Calculated properties

ZnK2GeTe4 in I-42m, no. 121
functional: r2SCAN with the gap of HSE06, with independent particles
maximum principal long-wavelength index of refraction: 2.87
WDD single-effective-oscillator energy E_o: 4.0 eV

Si2BP in I-42d, no. 122
functional: HSE06
magnetization M: 0.00 Bohr magnetons per atom